DFT results

HSE06 on r2SCAN geometries predicts that a Ga atom (bonded to 5 O; 3.43 Å from the defect) at an O vacancy (charge +2; the missing O was bonded to 3 In and 1 Zn; nearest metals In at 2.4 Å, In at 2.4 Å, In at 2.5 Å, Zn at 2.5 Å and Zn at 3.2 Å) in amorphous In-Ga-Zn-O (In:Ga:Zn = 4:1:1) (remark: such values missed their lab check; a learned potential made the glass; the sign means little, as η is near 1) has a ⁷¹Ga QCC (C_Q) of -12.6 MHz. transition-state theory on rev-vdW-DF2//r2SCAN+rVV10 gives the reaction C4H12NSi* + H2 → C4H13NSi + H* at a full inhibitor layer of bis(dimethylamino)dimethylsilane (bound by SiMe2(NMe2)2 + H* → SiC4H12N* + C2H7N; 1.8 per nm²) on amorphous Al2O3 film surface with an areal OH density of 7.2/nm² (lateral cell area 1.11 nm², under 10 Pa of gas) (remark: r2SCAN+rVV10 missed its lab check on layers' densities and losses; one patch of a glass that a learned potential made; the slab has a lower form; with estimated vibrations) a log10 of the net turnover frequency in s⁻¹ at 150 °C, neglecting competing reactions of -25.5, a log10 of the net turnover frequency in s⁻¹ at 250 °C, neglecting competing reactions of -19.9, a log10 of the net turnover frequency in s⁻¹ at 350 °C, neglecting competing reactions of -16.1 and a log10 of the net turnover frequency in s⁻¹ at 450 °C, neglecting competing reactions of -13.3. r2SCAN gives interstitial F in a-InGaZnO4 cooled at a rate of 3 K ps⁻¹ (fluoride site in the -1 state, cation–F distances 2.01 Å (Zn), 2.10 Å (In), 2.44 Å (Zn), E_F at the CB edge, vs. ½F2) (remark: a learned potential made the glass; not checked against measurements; one site in one model) an energy required to form the defect in charge state -1 of -3.11 eV. LAK on r2SCAN geometries gives an O atom (bonded to 1 In and 2 Zn; 3.95 Å from the defect) at interstitial H (charge +1; as a hydroxyl; nearest metals Zn at 2.6 Å, In at 2.7 Å, In at 2.7 Å, In at 2.9 Å and Zn at 2.9 Å) in amorphous In-Ga-Zn-O (In:Ga:Zn = 5:1:6) (remark: such values missed their lab check; a learned potential made the glass) a ¹⁷O quadrupole coupling constant (C_Q) of -2.28 MHz. r2SCAN+rVV10 gives single Ca atom on freestanding pristine monolayer 1H-WS2 (at the relaxed adatom position) a Bader charge on the Ca atom of 1.07 e, a minimum Ca–S distance of 2.78 angstrom and a minimum Ca–W distance of 3.60 angstrom. ωB97M-V//ωB97X-D3(BJ) predicts that the reaction TaO(NH2)2⁺(g) → Ta(NH2)2⁺(g) + O(g) (remark: not checked against measurements; a ground state's spin is unsure) has a dissociation energy (T = 0 K) of 7.46 eV. r2SCAN+rVV10//rev-vdW-DF2 gives the reaction 3 Al(C2H5)3(g) + IrF6(g) → IrAl(s) + 2 AlF3(g) + 9 C2H4(g) + 9/2 H2(g) (remark: this method missed its lab check, putting depositions too far uphill) an E_elec(products) − E_elec(reactants) of -6.62 eV, a free energy change of the reaction at 200 °C, 1 bar of each gas of -15.09 eV, a free energy change of the reaction at 300 °C, 1 bar of each gas of -16.58 eV and a free energy change of the reaction at 400 °C, 1 bar of each gas of -18.07 eV. r2SCAN+rVV10 predicts that an isolated slab with 6 metal-atom layers built from bulk P21/c Hf0.5Zr0.5O2 in the (001) orientation (Hf/Zr alternating plane by plane, after adsorption of 2 H2O per side per 27 Å² cell) (remark: not checked against measurements; sensitive to the arrangement of H) has an average bond length d_avg of O coordinated to 2 metal atoms at the surface with higher E_vac of 2.04 angstrom, an avg. O Bader charge (bound to 2 cations, higher-E_vac face) of -1.28 e, an average bond length d_avg of O coordinated to 3 metal atoms at the surface with higher E_vac of 2.10 angstrom, an avg. O Bader charge (bound to 3 cations, higher-E_vac face) of -1.31 e, a mean d(cation–OH) for OH bonded to 2 cations on the face with higher E_vac of 2.19 angstrom and a mean q_Bader of OH bound to 2 cations (face with higher E_vac) of -0.70 e. PBEsol gives anatase TiO2:B,Ta (1 B and 1 Ta at Ti sites, 8-formula-unit cell) (stress-free, lowest-energy arrangement identified) (remark: the same calculation in r2SCAN+rVV10 missed its lab check; these methods wrongly put other TiO2 phases below rutile) an energy with the rutile phase taken as zero of -13.4 meV per formula unit. BEEF-vdW on rev-vdW-DF2 geometries predicts that an ordered monolayer of the thiol C12H26S (R-SH → RS* + ½ H2, R = dodecyl) on bare Cu(111) (4.55 molecules per nm², 1 per cell) (remark: not checked against measurements) has a Φ_bare of 4.98 eV. ωB97M-V/SMD//B3LYP-D4 with no outer waters predicts that the aqueous-phase ligand substitution step [Ni(H2O)6]²⁺ + NH3 ⇄ [Ni(NH3)(H2O)5]²⁺ + H2O (remark: this method missed its lab check; the method's mean absolute error on like measurements is 8.1 log units) has a log10 of the stability constant at 25 °C of 6.7 and a Δ_rG° at 25 °C of -38.3 kJ mol⁻¹. CCSD(T)//ωB97X-D3(BJ) gives cleavage of the GaH2–OH bond in gas-phase GaH2(OH) (remark: not checked against measurements) a bond dissociation energy (BDE) at 0 K of 4.67 eV. r2SCAN gives an O atom (bonded to 2 In and 1 Zn at 1.91 to 2.06 Å) in amorphous In-Ga-Zn-O (In:Ga:Zn = 4:2:3) (undefected host, quenched structure no. 3) (remark: such values missed their lab check; a learned potential made the glass) a ¹⁷O quadrupole coupling constant (C_Q) of 4.84 MHz and an EFG tensor asymmetry of 0.56. r2SCAN gives Ti on Al's site in CuAl2 (space group I4/mcm) (θ phase structure, 96-site supercell) a second-highest elastic dipole eigenvalue of 1.4 eV and a max. elastic dipole eigenvalue P_max of 2.4 eV. r2SCAN+rVV10 predicts that H on P's site in In4AsP3 (space group P-43m) (an ordered alloy) has a minimum H–In interatomic distance in charge state +2 of 2.02 angstrom, an off-centre displacement of the H atom at charge +2 of 1.00 angstrom, a minimum H–In interatomic distance in charge state 0 of 1.98 angstrom and an off-centre displacement of the H atom at charge 0 of 1.33 angstrom. r2SCAN predicts that Ba-doped, O-deficient tetragonal ZrO2 (P42/nmc) with Ba on 6.25% of cation sites and compensating vacancies on 3.12% of O sites (film constrained in plane to the (111) net of the polar phase, biaxially strained by +2%, own lowest-energy orientation, alloy modeled by one Zr30Ba2O62 SQS) (remark: not checked against measurements; the tetragonal cell is distorted, and is tetragonal only on average) has a min(a_pc, b_pc, c_pc) of 5.175 angstrom, an intermediate pseudocubic lattice parameter of 5.188 angstrom and a maximum pseudocubic lattice parameter of 5.273 angstrom. r2SCAN+rVV10 predicts that an isolated slab with 8 metal-atom layers built from bulk P21/c HfO2 in the (-101) orientation (HF uptake: 3 per 35 Å² per face) (remark: not checked against measurements) has a mean Bader charge of the cations in cation layer 1, counted inward from the surface and averaged over the two faces of 2.71 e, a mean Bader charge of the cations in cation layer 2, counted inward from the surface and averaged over the two faces of 2.66 e, a mean Bader charge of the cations in cation layer 3, counted inward from the surface and averaged over the two faces of 2.65 e and a mean Bader charge of the cations in cation layer 4, counted inward from the surface and averaged over the two faces of 2.65 e. rev-vdW-DF2 gives C2H6(ads) on RhAl(110) with Al/Rh termination (remark: this method missed its lab check) an E_ads (negative if bound) of -0.25 eV and a formation energy with CH4(g) and H2(g) as reference states of 0.47 eV. RPBE on PBEsol geometries gives substitutional W on the Ir site at the 1/2⟨110⟩ 60° dislocation in Ir (space group Fm-3m, No. 225) (b = 1/2⟨110⟩, line direction ⟨110⟩, slip plane (111), defect spacing of 8.1 Å along the line) (remark: the same calculation in r2SCAN missed its lab check in other metals) a defect–dislocation interaction energy, with attraction counted as positive of 0.30 eV. r2SCAN-D4//ωB97X-D3(BJ) predicts that the gas-phase dissociative electron attachment e⁻ + Ru(CO)4(PMe3) → Ru(CO)4⁻ + PMe3 (remark: not checked against measurements) has a minimum energy thermochemically required for the reaction at 0 K of -0.11 eV. transition-state theory on r2SCAN+rVV10 predicts that the reaction [C5H7O2]* + HfI4 → I* + [C5H7O2]HfI3 at a full inhibitor layer of acetylacetone (enol) (bound by Hacac + NH2* → C5H7O2* + NH3; 3.4 per nm²), less one molecule per cell, on a-Si3N4 surface bearing 4.3 NH2 groups and 4.3 NH groups per nm² (lateral cell area 1.16 nm², under 10 Pa of gas) (remark: not checked against measurements; its edge-sharing tetrahedra may be unusually reactive; one patch of a glass that a learned potential made; the slab has a lower form; with estimated vibrations) has a log10 of the net turnover frequency in s⁻¹ at 150 °C, neglecting competing reactions of -12.7, a log10 of the net turnover frequency in s⁻¹ at 250 °C, neglecting competing reactions of -7.8 and a log10 of the net turnover frequency in s⁻¹ at 350 °C, neglecting competing reactions of -5.7. transition-state theory on r2SCAN+rVV10 gives the reaction Ru(chd)(CO)3 → Ru(chd)(CO)2* + CO* (Ru(chd)(CO)3 = tricarbonyl(1,3-cyclohexadiene)ruthenium) at a full inhibitor layer of 3-hexyne (bound by hexyne → C6H9* + ½ H2; 3.2 per nm²), less one molecule per cell, on bare ruthenium(0001) (lateral cell area 1.57 nm², under 10 Pa of gas) (remark: not checked against measurements; from a constrained structure, not a true saddle; other bonds change too; the inhibitors move aside, over an unknown barrier; the rate leaves out the wait in a deeper state, so may be far too fast; the top may be a constrained point on the way into the layer; with estimated vibrations) an E_a(from adsorbed state, 250 °C) in the Arrhenius rate law of 0.33 eV, a log10(ν / s⁻¹) of the reaction out of the adsorbed state at 250 °C of 10.6, a log10 of the rate constant from the adsorbed state in s⁻¹ at 250 °C of 7.5, a log10 of the reverse rate constant in s⁻¹ at 250 °C of -11.4 and a log10 of the reaction probability at 250 °C of -5.9. PBE0-D3(BJ)//ωB97X-D3(BJ) predicts that the dipolar dissociation (DD) channel e⁻ + PbF4 → F⁻ + [PbF3]⁺ + e⁻ (gas phase) (remark: not checked against measurements) has a minimum energy thermochemically required for the reaction at 0 K of 10.58 eV. HSE06 predicts that the asymmetric Σ3 (771)/(113) tilt boundary about [1-10] in rock-salt-structured MgO (remark: not checked against measurements) has a grain boundary energy per unit area of 1.867 J/m2. RPBE on rescaled rev-vdW-DF2 geometries predicts that the CoSi(100) slab with one Ga atom substituted at the Si site 0.6 Å below its Co/Si-terminated surface (remark: the same calculation in rev-vdW-DF2 missed its lab check on pure metals) has a ΔE_seg (this site minus the equivalent site at 4.4 Å depth) of -0.29 eV. RPBE gives N at the Σ19 (116)[1-10] symmetric tilt grain boundary in bcc Mo (one solute atom per 0.61 nm²) (remark: only its sign in r2SCAN was checked against measurements) a change in Griffith work of interfacial separation per solute atom (Rice-Wang, negative if embrittling), solute kept at the site where cleavage finds it of -0.53 eV. r2SCAN+rVV10 predicts that the band of the O-H stretch of OH bonded to two Zr (4 modes per cell) at the reacting site before the step O-H* + MoO2Cl2 → O-MoO2Cl* + HCl on hydroxylated monoclinic ZrO2(-111), with 4.5 bridging OH per nm² (1.3 nm² cell) (remark: such values missed their lab check in r2SCAN+rVV10) has a harmonic wave number of the lowest-energy mode in the band of 3745 cm^-1 and an upper end of the band's harmonic frequency range of 3777 cm^-1. ωB97X-D3(BJ) gives the gas-phase oxygen atom transfer (OAT) reaction of Ni(CO)3 with N2O forming NiO(CO)3 and N2 (remark: a species has a lower, rearranged form) an interatomic distance R(Ni-O) of the newly created bond in the first product of 1.70 angstrom, a Ni–O Mayer bond order in the first product (new bond) of 1.46 and a partial atomic charge (Hirshfeld) on Ni in product 1 of 0.05 e. rev-vdW-DF2 predicts that Mg in place of one Si atom 1.9 Å below the Si-terminated TaSi2(10-12) surface has a z(Mg) − z(top atoms of clean surface) of -1.97 angstrom, a displacement Δr of Mg from its nominal lattice site of 0.09 angstrom, a Mg–Si nearest-neighbour distance of 2.60 angstrom, a Mg–Ta nearest-neighbour distance of 2.69 angstrom, a Mg Bader charge of 1.45 e and a maximal displacement magnitude among host atoms of 0.16 angstrom. B2GP-PLYP-D3(BJ)//ωB97X-D3(BJ) gives gaseous Mo(EtCp)(CO) (name: carbonyl(ethylcyclopentadienyl)molybdenum) (remark: spin-contaminated) a vertical ionization energy of 6.53 eV. B2GP-PLYP-D3(BJ)//ωB97X-D3(BJ) gives the gas-phase ion-pair formation e⁻ + EtOH → CH2CH2OH⁺ (rearranged) + H⁻ + e⁻ (parent molecule: ethanol) (remark: not checked against measurements) a minimum energy thermochemically required for the reaction at 0 K of 10.09 eV. transition-state theory on RPBE//r2SCAN+rVV10 gives the reaction C5H5* + H* → CpH (ligand's removal by adsorbed hydrogen; following CpH → C5H5* + H*) on clean (110) surface of W (1.13 nm² supercell) (remark: not checked against measurements; the products lie above the transition state) a log10(k/s⁻¹) at 100 °C of 1.3, a log10(k/s⁻¹) at 200 °C of 3.8, a log10(k/s⁻¹) at 300 °C of 5.5 and a log10(k/s⁻¹) at 400 °C of 6.6.